Computed values

According to r2SCAN, the cation-first MgZn3Se4/Ga3InAs4 interface with Ga3InAs4 under +0.9% strain (remark: positive if it keeps its carrier in the second material) has a valence band offset of 1.34 eV and a conduction band offset of 0.206 eV.